Q: What does DFT-PBE give for Y4P3N (space group Pm-3m) (remark: doubtful: the cell and its end members may not have kept one structure)?
A: The ΔH_mix relative to YN (Fm-3m) and YP (Fm-3m) is 215.9 meV per atom.